First-principles data

| Crystal | System | Functional | Remark | Reaction energy (electronic) [eV] | Gibbs reaction energy at 200 °C, all gases at 1 bar each [eV] | Gibbs reaction energy at 300 °C, all gases at 1 bar each [eV] | Gibbs reaction energy at 400 °C, all gases at 1 bar each [eV] |
|---|---|---|---|---|---|---|---|
| reaction of MoBr₄ gas with 2 CH₃CH₂OH gas to form solid molybdenum, 2 CH₃CHO(g) and 4 HBr(g) | - | rev-vdW-DF2 | this method missed its lab check, putting depositions too far uphill | 2.58 | 0.12 | -0.28 | -0.67 |
| reaction Co(tmeda)Cl2(g) + 3 SiH2Cl2(g) → CoSi2(s) + tmeda(g) + SiCl2(g) + 6 HCl(g) | tmeda: tetramethylethylenediamine | optB88-vdW//rev-vdW-DF2 | this method missed its lab check, putting depositions too far uphill | 4.10 | 1.44 | 0.94 | 0.44 |